Computed values

crystal & case & theory & remark & ¹⁷O C_Q [MHz] & quadrupole asymmetry parameter η \\
\hline
low-density amorphous InGaZnO$_4$ (5.24 g/cm³) & O atom (bonded to 1 Ga and 2 Zn; 3.73 Å from the defect) at interstitial H (charge +1; as a hydroxyl; nearest metals Ga at 2.4 Å, Zn at 2.4 Å, In at 3.1 Å, Ga at 3.3 Å and Ga at 3.3 Å) & r²SCAN & such values missed their lab check; a learned potential made the glass & 3.84 & 0.36 \\